Al3 Ir1 Y2 (P63/mmc, #194) | r2SCAN (remark: metallic, and in good metals electrons carry most of the heat) | Pugh's ductility index (B/G) 1.44 | longitudinal elastic wave velocity (v_l) 5.73 km/s | transverse speed of sound 3.45 km/s | average sound velocity 3.81 km/s | θ_D 425 K | minimal lattice thermal conductivity (k_min) 0.98 W m-1 K-1
As7 Ge1 Ti4 (Pm, #6) | r2SCAN (remark: metallic, and in good metals electrons carry most of the heat) | Pugh's ductility index (B/G) 1.45 | longitudinal elastic wave velocity (v_l) 5.90 km/s | transverse speed of sound 3.54 km/s | average sound velocity 3.91 km/s | θ_D 455 K | minimal lattice thermal conductivity (k_min) 1.1 W m-1 K-1
ZrCuAg2 (Pmm2) | r2SCAN (remark: metallic, and in good metals electrons carry most of the heat) | Pugh's ductility index (B/G) 3.36 | longitudinal elastic wave velocity (v_l) 4.19 km/s | transverse speed of sound 1.94 km/s | average sound velocity 2.18 km/s | θ_D 251 K | minimal lattice thermal conductivity (k_min) 0.67 W m-1 K-1
As3 In1 Rh4 Sr2 (P-4m2, #115) | r2SCAN (remark: metallic, and in good metals electrons carry most of the heat) | Pugh's ductility index (B/G) 2.65 | longitudinal elastic wave velocity (v_l) 4.68 km/s | transverse speed of sound 2.34 km/s | average sound velocity 2.63 km/s | θ_D 292 K | minimal lattice thermal conductivity (k_min) 0.72 W m-1 K-1
Ir2 Sc1 Si2 (P4/nmm, #129) | r2SCAN (remark: metallic, and in good metals electrons carry most of the heat) | Pugh's ductility index (B/G) 3.56 | longitudinal elastic wave velocity (v_l) 5.22 km/s | transverse speed of sound 2.36 km/s | average sound velocity 2.66 km/s | θ_D 316 K | minimal lattice thermal conductivity (k_min) 0.88 W m-1 K-1
ScHfBi (I4/mmm) | r2SCAN (remark: metallic, and in good metals electrons carry most of the heat) | Pugh's ductility index (B/G) 2.29 | longitudinal elastic wave velocity (v_l) 3.66 km/s | transverse speed of sound 1.92 km/s | average sound velocity 2.15 km/s | θ_D 222 K | minimal lattice thermal conductivity (k_min) 0.50 W m-1 K-1
alpha-zinc sulfate | r2SCAN | Pugh's ductility index (B/G) 2.06 | longitudinal elastic wave velocity (v_l) 5.82 km/s | transverse speed of sound 3.16 km/s | average sound velocity 3.52 km/s | θ_D 466 K | minimal lattice thermal conductivity (k_min) 1.3 W m-1 K-1
Ag3 Al1 Zn3 (P63/m, #176) | r2SCAN (remark: metallic, and in good metals electrons carry most of the heat) | Pugh's ductility index (B/G) 2.95 | longitudinal elastic wave velocity (v_l) 4.28 km/s | transverse speed of sound 2.07 km/s | average sound velocity 2.32 km/s | θ_D 277 K | minimal lattice thermal conductivity (k_min) 0.75 W m-1 K-1
Al2 Hf1 Pd4 Zr1 (P-6m2, #187) | r2SCAN (remark: metallic, and in good metals electrons carry most of the heat) | Pugh's ductility index (B/G) 2.99 | longitudinal elastic wave velocity (v_l) 5.06 km/s | transverse speed of sound 2.43 km/s | average sound velocity 2.73 km/s | θ_D 317 K | minimal lattice thermal conductivity (k_min) 0.84 W m-1 K-1
Rh1 Si1 V6 (Pm-3, #200) | r2SCAN (remark: metallic, and in good metals electrons carry most of the heat) | Pugh's ductility index (B/G) 2.09 | longitudinal elastic wave velocity (v_l) 7.18 km/s | transverse speed of sound 3.88 km/s | average sound velocity 4.33 km/s | θ_D 547 K | minimal lattice thermal conductivity (k_min) 1.5 W m-1 K-1
Ge1 N2 S1 Zr4 (P-6m2, #187) | r2SCAN (remark: metallic, and in good metals electrons carry most of the heat) | Pugh's ductility index (B/G) 2.19 | longitudinal elastic wave velocity (v_l) 6.45 km/s | transverse speed of sound 3.43 km/s | average sound velocity 3.84 km/s | θ_D 459 K | minimal lattice thermal conductivity (k_min) 1.2 W m-1 K-1
B2 Ca3 Ir7 (R-3m, #166) | r2SCAN (remark: metallic, and in good metals electrons carry most of the heat) | Pugh's ductility index (B/G) 2.88 | longitudinal elastic wave velocity (v_l) 4.66 km/s | transverse speed of sound 2.27 km/s | average sound velocity 2.55 km/s | θ_D 304 K | minimal lattice thermal conductivity (k_min) 0.82 W m-1 K-1